ωB97M-V without VV10//ωB97X-D3(BJ) run on gaseous CF3OO, name: trifluoromethylperoxyl radical (remark: not checked against measurements) finished: mean static electronic polarizability = 4.05 Å³